Calculated properties

DFT-r2SCAN predicts that Cl segregated at the Σ5 (210)[001] symmetric tilt grain boundary in bcc Mo (segregation site: most open Mo, boundary area per solute atom = 0.89 nm²) (remark: this method missed its lab check; the solute relaxes over 1 Å off that site) has an energy change on moving the solute from a substitutional site in bulk Mo to the segregation site of -1.36 eV.